Au on Ga's site in InGaZnO4 in P2/m (Ga and Zn ordered in rows, charge -1, spin 1/2, about Cs symmetry, nucleus: Au with 5 O at 2.07 to 2.35 Å, part of the defect and with the most spin) was studied in HSE06 (remark: transition-metal guests' couplings missed their lab check; the orbital term is left out, and may be large), where its principal ¹⁹⁷Au hyperfine value (smallest in size) equals -29.1 MHz, its principal ¹⁹⁷Au hyperfine value (middle in size) equals 33.3 MHz, its principal ¹⁹⁷Au hyperfine value (largest in size) equals -49.3 MHz and its core-polarization part of the isotropic ¹⁹⁷Au hyperfine coupling equals -90.5 MHz.